Calculated properties

Crystal & Symmetry & Case & Functional & Result & experiment \\
\hline
MgV2O4 & #141 & niobium at the vanadium position, 1/8 substitution & v2-sregTM & mean density of states in a window of roughly ±0.4 eV centred on EF 0.332 states/eV per atom; spin polarization near EF 13.82 %; net spin magnetization integrated over the cell 2.124 μB; largest local magnetic moment (spin contribution) 2.108 μB & - \\
In2Te3 & #12 & two-dimensional crystal, layer count 2 & optPBE-vdW & electron affinity 4.34 eV & - \\
CoGaGe & - & slab cut parallel to the (110) plane, thickness ≈ 10 Å, indices referred to the ordered cell, Fe substituted for the outermost Co & DFT (r2SCAN) & mean density of states in a window of roughly ±0.2 eV centred on EF 0.570 states/eV per atom; spin polarization near EF -8.02 %; largest local magnetic moment (spin contribution) 2.702 μB & - \\
Y4PtIn3 & P4/mmm & (110) surface, 12.5 Å film & hybrid DFT (HSE06) & calculated band gap 0.00 eV & - \\
Hf6IrSb2 & #157 & neutral iridium antisite on the hafnium site (14-fold site), 27-atom host supercell & hybrid DFT (HSE06) & mean density of states in a window of roughly ±0.4 eV centred on EF 0.482 states/eV per atom & - \\
InGa6P3As4 & #1 & - & DFT (r2SCAN) & calculated largest energy gap near the Fermi level 1.165 eV; calculated energy gap between occupied and unoccupied states 1.165 eV & - \\
SrScSb & #129 & neutral scandium antisite on the antimony site, 24-atom host supercell & DFT (r2SCAN) & mean density of states in a window of roughly ±0.4 eV centred on EF 1.053 states/eV per atom & - \\
CsSnSe3 & #2 & - & DFT (r2SCAN) & unit-cell parameter a 7.160 Å; b-axis lattice constant 7.695 Å; unit-cell parameter c 8.083 Å; crystal density 4.459 g cm⁻³; avg. NN distance rNN 2.752 Å; closest atom–atom distance 2.403 Å & density 4.762 g/cm³ (triclinic, single crystal, X-ray density) \\
SrMgGe3 & Cmcm & (001) surface, 8.1 Å film & TASK & calculated band gap 0.00 eV & - \\
Co5Ni (10-10) surface & #189 & 3.7 Å slab & BEEF-vdW & WF 4.55 eV & - \\
Pt2NiAg (11-20) surface & #166 & 5.5 Å slab & DFT (PBEsol) & surface energy per unit area 2.08 J m⁻² & - \\
Gd2CuO4 (100) surface & #139 & 5.8 Å slab & DFT (r2SCAN) & mean density of states in a window of roughly ±0.2 eV centred on EF 0.147 states/eV per atom; spin polarization near EF 42.82 %; largest local magnetic moment (spin contribution) 6.848 μB & - \\